DFT results

Within r2SCAN, K18Ba18Sb17Te (R3m) is found to have a length of lattice vector a of 15.63 angstrom and a c of 31.37 angstrom. Within r2SCAN, Mg substituting for Al (site 1 of 3) in Ga3Al3P5Sb (Cm) (1 in 9) is found to have a length of lattice vector a of 17.41 angstrom, a lattice constant b of 3.896 angstrom, a c of 7.930 angstrom, a ⟨d⟩ from the doped site to its 4 NNs of 2.490 angstrom and a relative variation of the volume per atom of 0.648 %. Within r2SCAN, Sn substituting for Mg (13-fold site) in Mg4CuIn (C2/c, monoclinic) (substituted fraction x = 1/16) is found to have a length of lattice vector a of 8.094 angstrom, a lattice constant b of 12.30 angstrom, a c of 5.329 angstrom, a ⟨d⟩ from the doped site to its 13 NNs of 3.189 angstrom and a relative variation of the volume per atom of 0.648 %. Within r2SCAN, Pt substituting for Au in Mg3Au2Zn (P4/mmm, tetragonal) (substituted fraction x = 1/16) is found to have a length of lattice vector a of 3.302 angstrom, a c of 9.543 angstrom, a ⟨d⟩ from the doped site to its 14 NNs of 2.977 angstrom and a relative variation of the volume per atom of -0.584 %. V3B4 (C2/m, monoclinic) was studied in r2SCAN, where its length of lattice vector a equals 4.238 angstrom, its lattice constant b equals 13.16 angstrom, its c equals 2.967 angstrom, its D_calc equals 5.514 g/cm^3, its average nearest-neighbour interatomic distance equals 1.951 angstrom and its average distance from V to its 7 nearest neighbors equals 2.249 angstrom. In the lab, V3B4 (Immm) shows a density of 5.5 g/cm³ (given as specific gravity). P substituting for Sn (site 5 of 6) in Sn3GeSi2 (P3m1, trigonal) (substituted fraction x = 1/18) was studied in r2SCAN, where its length of lattice vector a equals 4.262 angstrom, its c equals 20.89 angstrom, its ⟨d⟩ from the doped site to its 4 NNs equals 2.491 angstrom and its relative variation of the volume per atom equals -1.155 %. MnRhCoZn (F-43m, cubic) was studied in PBEsol, where its length of lattice vector a equals 5.782 angstrom, its D_calc equals 9.696 g/cm^3, its average nearest-neighbour interatomic distance equals 2.504 angstrom and its shortest interatomic distance d_min equals 2.504 angstrom. Pb substituting for Cu in Cu2InAlS4 (I-42m, tetragonal) (substituted fraction x = 1/8) was studied in r2SCAN, where its length of lattice vector a equals 5.531 angstrom, its c equals 10.87 angstrom, its ⟨d⟩ from the doped site to its 4 NNs equals 2.756 angstrom and its relative variation of the volume per atom equals 5.710 %. Within r2SCAN, Rb2WClBr5 (I4mm, tetragonal) is found to have a length of lattice vector a of 7.434 angstrom and a c of 10.30 angstrom. Te substituting for Se (site 2 of 3) in Cd2Zn4S3Se3 (Pmm2, orthorhombic) (substituted fraction x = 1/6) was studied in r2SCAN, where its length of lattice vector a equals 4.030 angstrom, its lattice constant b equals 4.045 angstrom, its c equals 17.26 angstrom, its ⟨d⟩ from the doped site to its 4 NNs equals 2.595 angstrom and its relative variation of the volume per atom equals 2.021 %. Within r2SCAN, BiGaO3 (R-3, rhombohedral) is found to have a length of lattice vector a of 5.128 angstrom, a c of 20.40 angstrom, a D_calc of 7.007 g/cm^3, an average nearest-neighbour interatomic distance of 1.996 angstrom and a shortest interatomic distance d_min of 1.974 angstrom. Within r2SCAN+rVV10, Ti substituting for W in 2H-WTe2 (P63/mmc) (25% Ti) is found to have a length of lattice vector a of 3.587 angstrom, a c of 14.12 angstrom, a ⟨d⟩ from the doped site to its 6 NNs of 2.748 angstrom and a relative variation of the volume per atom of 2.101 %.